Computed values

With r2SCANh, we obtain for CsRbInGaO4 (I-4) a calculated energy band gap of 3.73 eV. With HSE12, we obtain for La2SSe2 (#71) a calculated energy band gap of 2.64 eV. With r2SCAN+D3(BJ), we obtain for AlClS (#160) a calculated energy band gap of 4.14 eV. With r2SCAN+SOC, we obtain for Al2In3PSb4 (#160) (+3% (0001) biaxial strain, out-of-plane dimension fixed) a calculated energy band gap of 0.00 eV. Calculations on Al4PAsSb2 (P-4m2) with hybrid DFT (HSE06) yield a calculated energy band gap of 1.29 eV. Calculations on AcCsF4 (#123) (under uniaxial strain of +3% in the [001] direction, other dimensions fixed) with hybrid DFT (HSE06) yield a calculated energy band gap of 7.79 eV. With hybrid DFT (HSE06), we obtain for I4Li2Mg (#12) a calculated energy band gap of 4.25 eV. With PBE0, we obtain for cubic BaO3Sn a calculated energy band gap of 2.89 eV. Experimentally, it has a band gap of 3.1 eV (perovskite). Calculations on Nb3Ta2Ti (#123) with HISS yield a calculated energy band gap of 0.00 eV. With HISS, we obtain for β-As2Te3 (R-3m) (+1.6% biaxial strain in the (0001) plane) a calculated energy band gap of 0.49 eV. When unstrained As2Te3 (C2/m) is measured, the band gap is 1.0 eV (298 K). Calculations on ZnGaNO (Pmc21) (on the lattice of ZnAlNO) with DFT (PBEsol) yield a calculated energy band gap of 1.39 eV. With DFT (LDA), we obtain for B3N2P (I-4m2) a calculated energy band gap of 1.25 eV. With HSE12s, we obtain for Cs2O4Te (#121) (using the Rb2TeO4 cell parameters) a calculated energy band gap of 5.30 eV. With hybrid DFT (HSE06), we obtain for Ag3K2NaSb2 (#166) a calculated energy band gap of 1.50 eV. With DFT (r2SCAN), we obtain for Se5SnZn4 (#139) (using the Cd4SnSe5 cell parameters) a calculated energy band gap of 0.00 eV. Calculations on AsSbSr4 (#123) with DFT (LDA) yield a calculated energy band gap of 0.00 eV.